| crystal | space group | functional | bulk modulus B [GPa] |
|---|---|---|---|
| CdHg2SeTe2 | Imm2 | Stillinger-Weber (force field) | 45 |
| Sr8Ir4CoPt3 | R3m | SevenNet-l3i5 (machine-learned potential) | 17 |
| TaAu5 | Amm2 | PET-OMAD-S (machine-learned potential) | 180 |
| Au3TaSe4 | P-43m | HSE06 | 31 |
| V3Cu | Cmmm | PET-MAD-S 1.6 (machine-learned potential) | 157 |
| Co8Ga | I4/mmm | PET-OMat-S (machine-learned potential) | 169 |
| TiNb2SiGe5 | C2 | PET-OMat-S (machine-learned potential) | 135 |
| K2TeI4 | I4/mmm | HSE06 | 8 |
| V3Ru2Fe2 | R-3m | SevenNet-0 (machine-learned potential) | 216 |
| TaAg2Pt2 | Cm | PBEsol | 208 |
| Ti3Rh2Pt2 | C2/m | PET-OMat-S (machine-learned potential) | 187 |
| BeHg3Te4 | I-42m | MACE-MPA-0 (machine-learned potential) | 37 |
| ordered Ca5N2Se1.5S0.5 | P1 | PBEsol | 60 |
| TaRhCu2Ni2 | Imm2 | MACE-MPA-0 (machine-learned potential) | 209 |
| Hf3TiNb2CoSb2 | Amm2 | MACE-MPA-0 (machine-learned potential) | 151 |
| GaTaO4 | I41md | MACE-MPA-0 (machine-learned potential) | 193 |